Simulation summary

Compound & Case & Method & Remark & Smallest bonded Cu–Cu distance [angstrom] & Longest Cu–Cu bond length [angstrom] & Cu(surface)-I(adsorbate) bond distance [angstrom] \\
\hline
clean Cu(111) & surface Cu atom (bonded to 9 Cu, and to I of the adsorbate; level with the adsorbate-free surface's top heavy atom; one of 10 alike) beside reacted SnI4 (split into I2Sn (on Cu) and 2 × I (on Cu)), adsorbed at an areal density of 1.14/nm² & r2SCAN+rVV10 & other products may be lower & 2.49 & 2.53 & 2.72 \\